SiH3CH3* → CH3* + SiH3* on the Mo/Si-terminated tetragonal MoSi2(110) surface was studied in r2SCAN+rVV10//rev-vdW-DF2 (remark: the same calculation in rev-vdW-DF2 missed its lab check), where its activation barrier relative to the adsorbed reactant equals 1.20 eV and its transition-state level on the energy profile, with the gas-phase reactant as zero equals -0.27 eV.
the cleavage of the Ge–Ge bond in the Ge cluster model GeH(OH)2-GeH3 by aqueous NH2O⁻ (plus 3 explicit H2O, etchant conc. 1 M, proceeding associatively) was studied in r2SCAN-D4/SMD//B3LYP-D4 (remark: this method missed its lab check; the change with temperature is unreliable; ωB97M-V's barriers for Ge and SiGe are far above those from measured etch rates), where its common logarithm of the transition-state theory (TST) rate per bond per second in 1 molar etchant at 80 °C equals 1.7.
Within DFT (PBEsol), the band of the skeletal bend at Ru bonded to C and 9 Ru (mixed with the skeletal bend at CH2 bonded to C and three Ru; antisymmetric Ru-C stretch of CH2 bonded to C and three Ru; one mode per cell) at the reacting site before the step ZnEt* → Zn* + Et* (earlier: ZnEt2 dissociates at its bond to Et) on bare Ru(0001) (1.0 nm² cell) (remark: not checked against measurements) is found to have an integrated IR absorption intensity per cell, polarised along the surface normal of 0.0 km/mol.
Within RPBE, Mo substituting for Ir at the Σ5 (310)[001] symmetric tilt grain boundary in CsCl-type IrAl (one solute atom per 0.85 nm²) (remark: not checked against measurements) is found to have a Rice-Wang strengthening energy per solute atom (positive = strengthening, negative = embrittling), solute left at its as-cleaved site of 1.16 eV.
A vacancy of Ge next to interstitial Li in diamond-cubic Ge (Fd-3m) (net spin 1 μB at charge -2 and 0 μB at charge -3) was studied in hybrid DFT (HSE06) (remark: such values missed their lab check), where its effective harmonic phonon energy of the q = -2 potential energy curve in the -2/-3 configuration coordinate diagram equals 11 meV, its reorganization energy in charge state -3, from the optimized geometry of charge state -2 equals 0.25 eV, its Huang–Rhys S of the final charge state -3 after a vertical transition at the geometry of charge state -2 equals 17 and its effective harmonic phonon energy of the q = -3 potential energy curve in the -2/-3 configuration coordinate diagram equals 14 meV.
Within hybrid DFT (HSE06), Sc on Ga's site next to interstitial N in wurtzite GaN (P63mc) (in its lowest form at each charge) (remark: not checked against measurements) is found to have a (0/-) acceptor level above the valence band of 2.39 eV, a shift per unit pressure of the (0/-1) defect level measured from the valence band edge, ET − EV of 4 meV/GPa and a d[EC − ε(0/-1)]/dP of 34 meV/GPa.
Within hybrid DFT (HSE06), a silicon vacancy near the interface of HfO2/SiO2 on the (110) surface of Si (2.8 Å into the silicon beneath its SiO2-covered top (110) surface (interface 1), position bonded to 4 Si) (remark: one site in one model) is found to have a total spin magnetization in charge state -2 of 0.00 μB and a shortest Si–Si internuclear distance across the vacancy with defect charge q = -2 of 2.55 angstrom.
Within r2SCAN+rVV10, Si(111)-F surface with 5.2 nm⁻² of additional adsorbed F on top of one F per top Si atom (surface unit cell of 1.15 nm²) (remark: a rebuilt layer, which a real surface needn't reach) is found to have an average Bader charge on added F atoms coordinated to 1 Si of -0.87 e and a mean length of the F-Si bonds formed by added F with Si coordination number 1 of 1.594 angstrom.
A N_O-Zn_Al pair in sapphire (Al2O3) (most stable geometry for each charge state) was studied in hybrid DFT (HSE06) (remark: the supercell may bias an open shell's anisotropy; not checked against measurements), where its dE_f/dε_∥ ((001) biaxial strain, tension positive, charge state -1, EF = E_VBM) equals -303 meV/%, its dE_f/dε for uniaxial stress ∥ [100] (ε > 0 in tension, q = -1, EF = E_VBM, min. over orientations) equals -108 meV/% and its strain coefficient of the formation energy (tension positive) for uniaxial loading along [100] with free lateral relaxation, most positive over orientations, charge -1, Fermi level at EV equals -104 meV/%.
An ordered monolayer of the sulfonic acid C12H26O3S (R-SO3H → RSO3* + H*, R = dodecyl, H* on a surface anion) on clean β-Ga2O3(010) (surface density 4.37 molecules per nm², 3 in each cell) was studied in rev-vdW-DF2 (remark: this kind of calculation missed its lab check), where its SAM thickness (uncoated surface's top atom to molecules' top atom, H atoms excluded) equals 14.8 angstrom.
An O atom (neighbours Ga at 1.83 Å (which has 4 O), Zn at 1.93 Å (4 O), Zn at 1.93 Å (4 O)) in a-InGaZnO (In:Ga:Zn = 1:3:6) (quenched sample no. 7, free of defects) was studied in r2SCAN ΔSCF (remark: not checked against measurements; a learned potential made the glass), where its core-electron binding energy shift ΔCEBE of O 1s from the O mean in the defect-free film equals -0.07 eV.
Within ωB97M-V/SMD//B3LYP-D4 with no outer waters, the aqueous conversion of [Ce(C6H6O7)(H2O)5]²⁺ (square antiprismatic, singlet, ligand bound by 1 alcohol O and 2 carboxyl O, protonated at carboxyl O ×2) to [Ce(C6H6O7)(H2O)6]²⁺ (tricapped trigonal prismatic, singlet, ligand bound by 1 alcohol O and 2 carboxyl O, protonated at carboxyl O ×2) (balanced by liquid water; ligand, in any protonation state: citrate) (remark: not checked against measurements) is found to have a ΔG⦵ at 25 °C of 16.1 kJ mol⁻¹.
Na_Si in rhodium silicide (RhSi) (Pnma, orthorhombic) was studied in DFT (r2SCAN), where its Bader charge on Na equals 0.74 e, its Na magnetic moment equals 0 μB, its V_rel equals 6.1 Å^3, its d_min(Na-Rh) equals 2.52 angstrom and its d_min(Na-Si) equals 2.77 angstrom.
zinc blende AlN co-doped with 6.25% Mg and 2.08% W on the cation sites (cell and ions relaxed to zero stress, single Al44Mg3WN48 SQS cell) was studied in HSE06 on r2SCAN+rVV10 geometries (remark: not checked against measurements), where its valence band offset relative to the wurtzite phase (anion-aligned) equals 0.01 eV and its LUMO level relative to the wurtzite phase's LUMO, aligned at the anions equals 0.25 eV.
Ca-doped polar orthorhombic Hf0.25Zr0.75O2 (Pca2₁) with Ca on 6.25% of cation sites and charge-compensating vacancies on 3.12% of O sites (unstressed, one Zr23Hf7Ca2O62 SQS, +P to −P along the lowest unconstrained path located, 32 f.u. switched) was studied in DFT (r2SCAN) (remark: not checked against measurements), where its polarization switching barrier equals 31.6 meV per formula unit.
the transition state of the gas-phase protolysis NbCp(CO)4 + N2H4 → Nb(NH2NH)(CO)4 + CpH (singlet PES) was studied in ωB97X-D3(BJ), where its H···C separation in the nascent bond equals 1.29 angstrom and its forming-bond H-C Mayer BO equals 0.60.
Within LAK on r2SCAN geometries, an O atom (bonded to 3 Ga; 3.48 Å from the defect) at an O vacancy holding two H (charge 0; as two H on metals; the missing O was bonded to 2 Ga and 1 Zn; nearest metals Ga at 1.8 Å, Ga at 2.4 Å, Zn at 2.6 Å, Ga at 3.0 Å and Ga at 3.6 Å) in a-InGaZnO (In:Ga:Zn = 1:4:1) (remark: such values missed their lab check; a learned potential made the glass; includes a lasting rearrangement of the glass) is found to have an oxygen-17 quadrupolar coupling C_Q of 5.03 MHz.
Within HSE06 on r2SCAN geometries, an H atom (neighbours In at 1.84 Å (which has 5 O), In at 1.98 Å (5 O); nearest O at 2.40 and 2.63 Å) at interstitial H (charge -1; as H on metal; nearest metals In at 1.8 Å, In at 2.0 Å, Ga at 2.7 Å, In at 3.5 Å and In at 3.6 Å) in amorphous In-Ga mixed oxide with a molar In-to-Ga ratio of 2:1 (remark: such values missed their lab check, which had only other elements; a learned potential made the glass; usually not the lowest form at this charge; includes a lasting rearrangement of the glass) is found to have a quadrupolar coupling C_Q(²H) of 0.042 MHz and an asymmetry parameter of the nuclear quadrupole interaction of 0.57.
An ordered monolayer of the thiol C8H18S (R-SH → RS* + ½ H2, R = octyl) on bare Cu(110) (5.58 molecules per nm², 1 per cell) was studied in rev-vdW-DF2 (remark: this kind of calculation missed its lab check; without the metal adatoms that real thiolates bind; such tilts were far too large), where its chain tilt angle from the surface normal equals 23 degrees.
a shorted capacitor of polar (Pca21) HfO2 (111) between Ru(0001) electrodes (8 cation planes thick, hcp Ru strained to fit the film, abrupt single-domain model, polarization counted from cubic fluorite, at the interface that the polarization points away from) was studied in r2SCAN+rVV10 (remark: not checked against measurements), where its out-of-plane separation Δz between the film's outermost cations and the electrode's terminating plane equals 2.90 angstrom, its buckling of the first electrode layer equals 0.14 angstrom, its Bader charge per unit area of the electrode half nearer the interface equals 1.29 e/nm², its average Bader charge per O atom in the film's outermost O layer equals -1.24 e and its signed distance from the film's outermost cation plane to its outermost oxygen atom (outward positive) equals 0.98 angstrom.
Within rev-vdW-DF2, the bimolecular surface step Co(tmeda)Cl2* + H* → Co(tmeda)Cl* + HCl* on Co(0001) (tmeda: tetramethylethylenediamine) (remark: this method puts whole depositions too far uphill; a bond is so stretched that an adsorbate may be little more than its pieces; a pose with a barely broken bond is lower) is found to have a reaction energy with each species adsorbed separately of 1.76 eV.
An In atom (bonded to 6 O; 4.00 Å from the defect) at an O vacancy holding one H (charge -1; as H on metal; the missing O was bonded to 3 Ga; nearest metals Ga at 1.6 Å, Ga at 1.8 Å, Ga at 2.5 Å, Ga at 3.4 Å and Ga at 3.6 Å) in amorphous In-Ga mixed oxide with a molar In-to-Ga ratio of 1:5 was studied in DFT (r2SCAN) (remark: such values missed their lab check, which had only other elements; a learned potential made the glass; metals trap two of the electrons, and in HSE06 such forms are almost never as stable as charge +1; the sign means little, as η is near 1), where its C_Q(¹¹⁵In) equals 212 MHz and its asymmetry parameter of the nuclear quadrupole interaction equals 0.94.
the reaction Ni(CH2CHCH2)(Cp)* → Ni(CH2CCH2)(Cp)* + H* on Si-terminated NiSi2(111) precovered with 2.6 N(CH3)2 per nm² (1.15 nm² cell) was studied in harmonic transition-state theory on RPBE//rev-vdW-DF2 (remark: may be too fast, as any rise to the separated fragments isn't counted), where its log10 of the reactive sticking probability at 300 °C, assuming no blocking by the layer equals -25.0.
An O atom (bonded to 2 In, 1 Ga and 1 Zn; 2.57 Å from the defect) at an O vacancy (charge +2; the missing O was bonded to 3 In and 1 Ga; nearest metals In at 2.0 Å, In at 2.2 Å, Ga at 2.4 Å, In at 2.8 Å and Zn at 3.6 Å) in reduced-density amorphous InGaZnO4 (ρ = 4.75 g cm⁻³) was studied in DFT (r2SCAN) (remark: not checked against measurements; a learned potential made the glass; includes a lasting rearrangement of the glass; without the cell's charged background, about 0.2 eV higher per unit of positive charge; with the core hole its sign may differ), where its O 1s BE shift (initial state only) vs. mean O BE of the defect-free film equals 0.41 eV and its initial-state oxygen 1s core-electron binding energy minus that of the same atom without the defect equals 0.14 eV.